(101) surface of α-cristobalite SiO2 with Si-CH3 groups at a coverage of 4.9 nm⁻², F atom (bonded to Si of the surface) of reacted NF3 (split into CH3F2N (with CH3 from the slab, with no bond to the surface) and F (on Si)), 0.61 nm⁻² coverage by r2SCAN+rVV10 (remark: other products may be lower) -> F–Si bond length to the surface 1.59 Å, vertical distance above the highest heavy atom of the adsorbate-free surface -0.9 Å
diamond cubic silicon, interstitial F adjacent to a substitutional Se dopant (F(i)–Se(Si)), q = 0, point group C1, approximately Cs by HSE06 at r2SCAN's lattice -> bond length r(F–Si) at the defect centre (64-site cell, one-point Brillouin-zone sampling) 1.617 Å
adsorbate-free CoSi2(111) cut to expose an intact Si-Co-Si sandwich layer, F atom (bonded to Si of the surface; one of 2 alike) of reacted XeF2 (split into Xe (with no bond to the surface) and 2 × F (on Si)), 0.91 nm⁻² coverage by r2SCAN+rVV10 (remark: other products may be lower) -> F–Si bond length to the surface 1.61 Å, vertical distance above the highest heavy atom of the adsorbate-free surface 1.5 Å
4H-silicon carbide, Si-site P adjacent to C-site F (P(Si)–F(C)), 4H polytype, 0 charge state, C1 symmetry by DFT (r2SCAN) -> defect bond length d_F-Si (shortest) 1.610 Å, average P–C bond length over 3 bonds to the defect P 1.857 Å, total spin magnetic moment 0 μB
pristine NiSi(010) in the Pnma setting with b as the smallest lattice parameter, F atom (bonded to Si of the surface; one of 2 alike) of reacted XeF2 (split into Xe (on Ni) and 2 × F (on Si)), 0.89 nm⁻² coverage by r2SCAN+rVV10 (remark: the thin slab distorts; the surface is metastable, as it has a lower form; other products may be lower) -> F–Si bond length to the surface 1.61 Å, vertical distance above the highest heavy atom of the adsorbate-free surface 1.5 Å